Calculated properties

We ran rev-vdW-DF2//r2SCAN+rVV10 on the reaction O-H* + O-Ti(NEtMe)3* → (O)2Ti(NEtMe)2* + HNEtMe (later ligand exchange; following O-H* + Ti(NEtMe)4 → O-Ti(NEtMe)3* + HNEtMe; the grafted Ti is bonded to one O of the surface) on hydroxylated anatase TiO2(001), OH_t density = 4.7 nm⁻² (t = terminal) (in-plane supercell area 1.28 nm²) (remark: r2SCAN+rVV10 missed its lab check on barriers; may be largely strain; the forward barrier counts from a state in which a bond has already changed; the starting surface has a lower form) and found that its ΔE‡ (from an intermediate) is 0.15 eV, its reverse barrier from an intermediate is 0.29 eV and its overall energy barrier including desorption (largest rise from any state to a later one) is 0.27 eV.
When monoclinic (P21/c) Hf0.5Zr0.5O2 with K on 6.25% of the cation sites and compensating vacancies on 4.69% of the O sites (stress-free, one quasi-random Hf15Zr15K2O61 cell) is calculated with r2SCAN+rVV10 (remark: not checked against measurements), the shortest pseudocubic lattice parameter is 5.106 angstrom, the intermediate pseudocubic lattice constant is 5.224 angstrom and the max(apc, bpc, cpc) is 5.304 angstrom.
We ran LC-ωPBE on a Ge dangling bond (backed by three Si) near the interface of SiO2 on relaxed Si0.75Ge0.25(001) (0.5 Å into the Si0.75Ge0.25 from interface 2, total charge 0, reaction: Ge• + H2O → Ge-OH + H) (remark: one path at one site in one model; the released atom ends up bonded, not free; the products have a lower arrangement; not checked against measurements) and found that its reverse energy barrier is 0.69 eV and its energy of reaction (final minus initial state) is 1.39 eV.
We ran LAK on r2SCAN geometries on a Ga atom (bonded to 4 O; 3.71 Å from the defect) at interstitial H (charge -1; as H on metal; nearest metals Ga at 1.6 Å, In at 2.3 Å, In at 2.9 Å, In at 3.5 Å and In at 3.6 Å) in amorphous In-Ga oxide (In:Ga = 2:1) (remark: such values missed their lab check; a learned potential made the glass; usually not the lowest form at this charge; includes a lasting rearrangement of the glass) and found that its nuclear quadrupole coupling constant C_Q of ⁷¹Ga is 22.0 MHz.
When NbAl3 [I4/mmm] (D0₂₂, [111] uniaxial-stress tension (transverse and shear stresses zero)) is calculated with DFT-r2SCAN (remark: past the first instability in r2SCAN), the min. phonon freq. (15% tensile strain, small-supercell q-points, excl. Γ acoustic modes, imaginary if < 0) is -1.14 THz.
When a substitutional nitrogen impurity adjacent to a substitutional sulfur impurity (N_Si–S_Si) in diamond cubic Si [Fd-3m] (charge 0, spin 1/2, about C3v symmetry, nucleus: Si with 4 Si at 2.36 to 2.37 Å, 5.92 Å from the atom with the most spin, mean of 6 alike) is calculated with DD-PBE0 on HSE06 geometries (remark: the cell is far too small for this state; sensitive to the k-mesh; the isotropic part lacks core polarization), the isotropic HFCC of ²⁹Si is -15.5 MHz and the ²⁹Si dipolar hyperfine coupling T (A∥ = a_iso + 2T) is -0.42 MHz.
When zinc on the molybdenum site (Zn_Mo) in Mo3Al [Pm-3n] (chemical potentials bounded by the elemental phases or spontaneous vacancy formation, competing compounds not considered) is calculated with optB86b-vdW on r2SCAN geometries (remark: not checked against measurements), the heat of solution of bulk zinc at the Mo-rich limit is 1.62 eV and the heat of solution of bulk zinc at the Al-rich limit is 1.31 eV.
We ran r2SCAN+rVV10 on a single adatom of Sn at a step of type A (square microfacet) on Hf(0001) (remark: this method missed its lab check on barriers; the slab's magnetism may be an artefact) and found that its activation energy for adatom hopping on the upper terrace is 0.207 eV, its barrier to adatom hopping along the ascending step edge, on the lower terrace side is 0.329 eV, its step-descent barrier by hopping, from the upper step edge is 1.158 eV, its Ehrlich–Schwoebel barrier for hopping (step-descent saddle energy minus terrace saddle energy) is 0.908 eV, its step-edge exchange barrier for downward transport, referenced to the adatom at the upper edge is 0.408 eV and its Ehrlich–Schwoebel barrier for exchange (step-descent saddle energy minus terrace saddle energy) is 0.158 eV.
When the gas-phase silylation RhCl(PF3)2 + SiHCl3 → Rh(SiCl3)(PF3)2 + HCl is calculated with r2SCAN-D4//ωB97X-D3(BJ) (remark: not checked against measurements), the 298 K enthalpy of the transition structure for elementary step 2 of 2 on the singlet PES relative to infinitely separated reactants is -21.9 kJ/mol.
When the Rh_Ta defect 1.3 Å beneath the Al-terminated (110) surface of Al3Ta is calculated with BEEF-vdW on rescaled rev-vdW-DF2 geometries (remark: the same calculation in rev-vdW-DF2 missed its lab check on pure metals), the substitution energy of Rh for Ta relative to bulk Rh and bulk Ta is -0.30 eV and the segregation energy E_seg with respect to the same type of site at a depth of 4.0 Å (negative if this site is favoured) is 0.15 eV.
When the gas-phase ligand exchange Nb((CH3)3CN)(N(CH3)2)3 + Si2H6 → NbH((CH3)3CN)(N(CH3)2)2 + CH3N(CH3)SiH2SiH3 is calculated with ωB97M-V on a saddle from the learned potential OrbMol-v2 (remark: not checked against measurements; DFT didn't confirm this saddle), the electronic energy of the singlet transition state relative to the separated reactants is 10.8 kJ/mol.
When the gas-phase ligand exchange SiHCl3 + SnCl4 → SiCl4 + SnHCl3 is calculated with PBE0-D3(BJ)//ωB97X-D3(BJ) (remark: not checked against measurements), the H(TS) − H(separated reactants) at 298 K on the singlet (S = 0) surface is 131.9 kJ/mol.
When the reactant complex of the gas-phase protolysis AlH(CH3)(OH) + H2O → AlH(OH)2 + CH4 (singlet) is calculated with ωB97X-D3(BJ), the relative entropy at 298 K and 1 bar (vs. separated reactants) is -133.7 J/(mol K) and the Hirshfeld charge of the first reactant fragment is -0.24 e.
When an adlayer of atomic F on Al/Cu-terminated η2-CuAl(001) (axes b < c < a) (1.23 nm² cell) is calculated with rev-vdW-DF2 (remark: the surface itself rearranges; may be far too high, as forms that rebuild the surface were set aside), the φ (coverage 8.1 nm⁻²) is 5.94 eV and the average Bader charge per adsorbate at a coverage of 8.1 nm⁻² is -0.89 e.
When the reaction P-O + HCl → P-Cl + H-O of one molecule with one P-O bond in B- and P-doped silica glass with B:P:Si = 3:2:14 (simulated as Si28B6P4O75) (mean value for 3 representative bonds) is calculated with r2SCAN+rVV10 (remark: this method missed its lab check on reaction energies; the glass is a bond-switching model), the ΔrE relative to the infinitely separated molecule and glass, negative if exoergic is 0.54 eV.
We ran ωB97X-D3(BJ) on the transition state of the gas-phase reaction Hf(MeCp)2(CH3)2 + Si(OH)(NH2)3 → Hf(OSi(NH2)3)(MeCp)2(CH3) + CH4 (singlet path; second reactant: a molecular model of a silanol on nitride; surface modeled: silicon nitride) and found that its absolute frequency of the imaginary mode is 552 cm-1, its d(Hf–H) of the additional bond between the reactants is 2.19 angstrom, its order of the additional hafnium-hydrogen bond between the two reacting species from Mayer analysis is 0.16 and its Hirshfeld charge of the first reactant fragment is 0.01 e.
When a Ga atom (neighbours O at 1.80, 1.81, 1.82 and 1.84 Å; nearest metal Zn at 3.01 Å; 3.75 Å from the defect) at an O vacancy (charge +2; the missing O was bonded to 1 In and 2 Ga; nearest metals In at 2.2 Å, Ga at 2.4 Å, Ga at 3.2 Å, In at 3.7 Å and Ga at 3.8 Å) in amorphous In-Ga-Zn oxide (In:Ga:Zn = 3:2:1) is calculated with LAK ΔSCF on r2SCAN geometries (remark: not checked against measurements; a learned potential made the glass; without the cell's charged background, about 0.2 eV higher per unit of positive charge), the Ga 2p core-level binding energy shift relative to the Ga average in the defect-free film is -0.13 eV.
When an ordered alloy with Al on 1 of 8 In sites in InP [F-43m] (neutral In7AlP8 cell of symmetry F-43m, in tension along [111], other stresses relaxed) is calculated with DFT-r2SCAN, the volume change at 15% tensile strain is 10.4 %, the volume change at 16.3% tensile strain is 11.7 %, the volume change at 17.5% tensile strain is 12.8 %, the volume change at 18.8% tensile strain is 14.3 % and the volume change at 20% tensile strain is 15.7 %.
When Fe on Ga's site next to Zn on Ga's site in beta-Ga2O3 [C2/m] (charge 0, spin 2, on the Ga site with 4 O at a mean 1.84 Å and the Ga site with 6 O at a mean 2.00 Å, about C1 symmetry, nucleus: Ga with 6 O at 1.92 to 2.06 Å, 3.07 Å from the atom with the most spin) is calculated with PBEsol on HSE06 geometries (remark: the isotropic part lacks core polarization), the Fermi contact term for ⁶⁹Ga is 12.6 MHz and the ⁶⁹Ga anisotropic hyperfine parameter b (A∥ = a + 2b) is 1.41 MHz.
We ran HSE06 (partly with r2SCAN force constants) + T-matrix and Boltzmann transport on a substitutional zinc impurity (Zn_C) in diamond (C) (defect conc. 1E20/cm³, zero charge, 2 unpaired e⁻) (remark: the same calculation in r2SCAN missed its lab check; leaves out scattering by the defect's spin or reorientation; rough, as its spin state depends on the k-points) and found that its phonon thermal conductivity at 300 K with mean free paths limited to 20 nm by boundary scattering is 60.0 W/mK, its phonon thermal conductivity at 300 K with mean free paths limited to 100 nm by boundary scattering is 146 W/mK and its phonon thermal conductivity at 300 K with mean free paths limited to 1000 nm by boundary scattering is 235 W/mK.
We ran DD-PBE0 on HSE06 geometries on gallium on the zinc site adjacent to nitrogen on the oxygen site (Ga_Zn–N_O) in wurtzite ZnO [P6_3mc] (charge +1, spin 1/2, about Cs symmetry, nucleus: N with 1 Ga at 1.89 Å and 3 Zn at 1.99 to 2.15 Å, part of the defect and with the most spin) and found that its a_iso(¹⁴N) is 20.0 MHz, its ¹⁴N anisotropic hyperfine constant b (A∥ = a + 2b) is 32.4 MHz, its quadrupolar coupling constant CQ for nitrogen-14 is 5.29 MHz and its net spin within the atom's Voronoi cell is 0.704 electrons.
We ran DFT-r2SCAN on F on O's site next to Si on La's site in hexagonal La2O3 [P-3m1] (charge +2, at a 6-fold site of O, Cs symmetry, atom: the defect's F, with 5 La and 5 O as neighbours) and found that its single-atom spring constant k_max along the stiffest direction with all other atoms clamped is 5.10 eV/Å², its intermediate principal value of the onsite force-constant tensor Φii (all other atoms clamped) is 2.82 eV/Å² and its on-site IFC (softest axis, other atoms fixed) is 2.68 eV/Å².
When aqueous acid attack by H3O⁺ on cluster-modeled SiO2 (Si(OSiH3)F2-OSiH3) with hydrolytic Si-O bond rupture (A-type (associative) path, +1 explicit H2O, 1 M etchant) is calculated with ωB97M-V/SMD//B3LYP-D4 (remark: this method missed its lab check; with so few waters the barrier may be far off), the gas-phase electronic contribution to the activation free energy at 25 °C is 48.9 kJ/mol, the continuum solvation correction ΔΔG_solv to the free-energy barrier at 25 °C is -5.1 kJ/mol, the zero-point energy contribution to the Gibbs free energy of activation at 25 °C is 9.9 kJ/mol, the thermal enthalpy part of the Gibbs energy barrier at 25 °C is -3.1 kJ/mol and the entropy term (-TΔS) of the free energy barrier at 25 °C is 54.7 kJ/mol.
When the V_Si(H)_3 defect near the interface of a SiO2 overlayer on Si(001), model 2 (depth in Si = 2.7 Å, relative to interface 1) is calculated with DFT-HSE06 (remark: one site in one model; this method missed its lab check), the isotropic 29Si hyperfine splitting constant of the atom bearing the most spin density, in the 0 charge state is -314.9 MHz.
We ran PBEsol on HSE06 geometries on vanadium on the tin site in rutile SnO2 (charge 0, spin 1/2, about D2h symmetry, nucleus: V with 6 O at 1.95 to 1.97 Å, part of the defect and with the most spin) (remark: not checked against measurements) and found that its quadrupole coupling constant e²qQ/h for ⁵¹V is -5.72 MHz.
We ran DFT-r2SCAN on interfacial W at coincident Cu(111)/3C-SiC(-1-1-1) (C-terminated) (1 solute per 0.72 nm², 13:9 surface unit cell match, twist angle 13.9°, SiC strain -1.4% and -1.4%) (remark: this method missed its lab check; an idealized interface, with no sites tried inside the SiC) and found that its Δ(2γ_int) per solute atom in the Rice-Wang model, solute on the Cu fracture surface (negative = embrittling) is 0.70 eV and its work of separation with solute minus that without, per area (solute on the Cu side of the fracture) is 0.16 J/m^2.
We ran HSE06 ΔSCF on a Si atom (bonded to 1 H at 1.50 Å and 3 Si at 2.36 to 2.43 Å; bonded to the added H; 0.8 Å into the Si from the interface) at an O vacancy with added H (charge +1; 0.1 Å into the Si from the interface) in a stack of Si4O5N2 on Si(001) (remark: atoms' shifts narrowly missed their lab check; one small model of the interface; the frozen core made Si's shifts 12% too large in test molecules) and found that its Si 2p core-level shift relative to the same atom in the defect-free structure is -0.29 eV.
We ran DFT-PBEsol on the band of the bend of OH bonded to two Hf and Mo (the lower in wavenumber of 2 such; one mode per cell) at the reacting site after the step O-H* + MoO2Cl2 → O-MoO2Cl* + HCl on hydroxylated m-HfO2(001) surface at a bridging OH coverage of 7.6 nm⁻² (1.1 nm² per periodic cell) (remark: not checked against measurements; the product may have lower forms; less sure, as it couples to atoms that were held) and found that its surface-normal component of the infrared intensity per cell is 14 km/mol.
We ran r2SCAN+rVV10//rev-vdW-DF2 on fluorine-assisted abstraction NH3* + F* → NH2* + HF* on Mo(321) precovered with 10.8 F per nm² (slab cell with a surface area of 1.11 nm²) (remark: the same calculation in rev-vdW-DF2 missed its lab check on clean surfaces' barriers; it binds differently on the clean surface) and found that its ΔETS relative to the clean surface (gas-phase reference for both) is 1.41 eV.
We ran transition-state theory on r2SCAN+rVV10 on the reaction As-Se + NH3 → As-NH2 + H-Se of one molecule with one As-Se bond in As2Se3 in the amorphous state (one typical bond, r = 2.42 Å, θ(As–Se–As) = 100°, nearest neighbors of attacked As: 3 Se, of leaving Se: 2 As) (remark: not checked against measurements; a learned potential made the glass; may be several orders of magnitude too high; no tunnelling or back reaction) and found that its base-10 logarithm of the unimolecular rate constant in s⁻¹ for reaction of the pre-reactive complex at 25 °C is -4.9 and its log10 of the reaction rate per bond in s⁻¹ at 25 °C, in equilibrium with the gas at 1 bar is -18.2.
When antipolar orthorhombic (Pbca) ZrO2 doped with 12.5 cat.% Gd, charge-compensated by oxygen vacancies on 3.12% of the O sites (epitaxially strained to the (111) plane of the polar phase at 0% biaxial strain, in its own lowest-energy orientation, single Zr28Gd4O62 SQS) is calculated with DFT-PBEsol (remark: not checked against measurements; a more distorted form of the stress-free polar phase is lower), the energy above the polar Pca2_1 film is -14.1 meV per formula unit.
We ran DFT-HSE06 on the fluorine-on-oxygen substitutional defect in amorphous indium-gallium-zinc oxide (In:Ga:Zn molar ratio of 5:1:3) (first shell of the O site before the defect is introduced: Zn at 2.06 Å, In at 2.09, 2.12 and 2.46 Å) (remark: a learned potential made the glass; not checked against measurements; one site in one model) and found that its Fermi level, counted upwards from the conduction band minimum, at which the ion takes two electrons and parts into a neutral O vacancy and a distant ion (charge +1) is 0.98 eV.